Calculated properties

Formula & Space group & Case & Theory & Remark & Result \\
\hline
m-HfO$_{2}$ & - & Re at the Hf position, total magnetic moment 3 μB for q = -2 and 2 μB for q = -3, metastable configuration at q = -3 & r2SCAN & one charge is never the lowest (negative U); the spin is unsure; one charge would lose its carrier to a band; from an extrapolated curve; such barriers missed their lab check, and real ones can be far lower & Marcus barrier for conduction-band electron capture by the -2 charge state 0.24 eV \\
β-Si$_{3}$N$_{4}$ & P6$_{3}$/m & Rh interstitial, μ$_{tot}$(q = +1) = 2 μB, μ$_{tot}$(q = 0) = 1 μB & r2SCAN & such barriers missed their lab check, and real ones can be far lower & Marcus barrier for conduction-band electron capture by the +1 charge state 0.59 eV; Marcus barrier for hole capture in charge state 0 0.62 eV \\
α-quartz SiO2 & P3221 & interstitial Au, net spin 0 μB at charge +1 and 1 μB at charge 0 & r2SCAN & one charge is never the lowest (negative U); the carrier changes its orbital on the way; such barriers missed their lab check, and real ones can be far lower & Marcus barrier for conduction-band electron capture by the +1 charge state 0.06 eV; E$_{b}$,p (classical, CC diagram, q = 0 before capture) 1.69 eV; Marcus barrier for hole capture in charge state 0 0.79 eV \\
Si & - & Ta interstitial, μ$_{tot}$(q = +2) = 3 μB, μ$_{tot}$(q = +1) = 2 μB & HISS & the spin is unsure; such barriers missed their lab check, and real ones can be far lower & Marcus barrier for conduction-band electron capture by the +2 charge state 2.00 eV; E$_{b}$,p (classical, CC diagram, q = +1 before capture) 0.48 eV; Marcus barrier for hole capture in charge state +1 0.44 eV \\